At the LAK on r²SCAN geometries level, cubic BN (F-43m) with Se/(Se+N) = 6.25% (5.3×10²¹ cm⁻³) (periodic dopants in the neutral charge state, lattice vectors of the r2SCAN-relaxed undoped host, spin-orbit effects omitted) (remark: not checked against measurements) shows a dopant scattering potential for electrons (rms matrix element times cell volume, between states 1.74 Å⁻¹ apart and 0.00 eV from the band edge) of 51 eV Å³.

According to HSE06, an iron substitutional on aluminum in ordered Ga0.875Al0.125As in F-43m (ordered phase of the alloy) (remark: this method missed its lab check) has a highest stable charge of 0.00 e and a lowest stable charge of -1 e.

According to r2SCAN, C_i near the interface of nitrided SiO2 with polar-face 4H-SiC (5.6 Å into the amorphous SiO2 from interface 2, the C face, (000-1), of 4H-SiC against nitrided SiO2, bonded to 2 O + 1 Si at charge +2, bonded to 1 O + 2 Si at charge -2, Fermi level at the VBM of 4H-SiC, against graphite) (remark: one site in one model; includes a wider rearrangement of the stack; its rebonding leaves an atom further out short of a bond; involves a charge that breaks a bond of the interface's own; not converged with the cell's size; not checked against measurements) has a formation energy (charge -2) of 8.81 eV.

According to HSE06, O vacancy near the amorphous La2O3/amorphous SiO2 interface (a-La2O3 side, 2.9 Å from interface 2, site with 4 La nearest neighbors) (remark: one site in one model; shallow levels aren't counted; includes a wider rearrangement of the stack; the carrier is trapped on other atoms nearby; a lower structure may be missing) has a stable charge with the Fermi level at the VBM of amorphous La2O3 of 2 e and a stable charge with the Fermi level at the CBM of amorphous La2O3 of 0.00 e.